1. BN, sheet: HSE calculated band gap Eg 5.62 eV
2. Ge1 Mo1 Si1 in #43, (010) face, 11.0 Å thick film: r²SCAN calculated band gap Eg 0.00 eV
3. Ge2BiSbTe5 in Cm: HSEsol calculated band gap Eg 0.25 eV
4. Pt6 S1 Se10 Te1, free-standing 2D crystal: HSE calculated band gap Eg 1.88 eV
5. CuPt-ordered GaAlAs2 in #160: HSE06@PBE calculated band gap Eg 1.63 eV
6. rock-salt NbC in Fm-3m: LDA+SOC calculated band gap Eg 0.00 eV [measured: band gap = 0 eV (NaCl type, a metal, no gap)]
7. Bi2 Ge1 Te4 in #166, free-standing 2D crystal, 2 ML: r2SCAN+rVV10 calculated band gap Eg 0.83 eV [measured: bulk Bi2 Ge1 Te4 (R-3m): band gap = 0.18 eV]
8. Al1 As1 In2 P2 in #156: GGA-PBEsol calculated band gap Eg 0.73 eV